compound  system  functional  remark  result
the reaction SiHCl3* → SiHCl2* + Cl* on Si-terminated CoSi2(111) precovered with 9.0 Cl per nm²  1.12 nm² cell  r2SCAN+rVV10//rev-vdW-DF2  the same calculation in rev-vdW-DF2 missed its lab check on clean surfaces' barriers; the barrier may be too high, as the path starts above the reactants' lowest state; the saddle has no imaginary mode on a rigid slab; may include a further rebuilding of the surface; the saddle is mainly another motion than the bond's breaking  transition-state energy referenced to the vapor-phase reactant 3.15 eV; coverage-induced shift of the transition-state energy from its clean-surface value, both relative to the gas phase 2.56 eV
reaction H2* → 2 H* on Al-terminated γ-TiAl(110) precovered with 11.0 Cl per nm²  slab cell with a surface area of 1.37 nm²  r2SCAN+rVV10//rev-vdW-DF2  the same calculation in rev-vdW-DF2 missed its lab check on clean surfaces' barriers; the layer has a lower arrangement that the search missed; the barrier may be too high, as the path starts above the reactants' lowest state; the surface itself rearranges; counts from the reactant's rearranged layer; the top may be too high, as its layer is in a higher form than the reactant's; may include a further rebuilding of the surface; the layer is metastable; the saddle is mainly another motion than the bond's breaking; the slab's lower magnetic state isn't used  transition-state energy referenced to the vapor-phase reactant 1.54 eV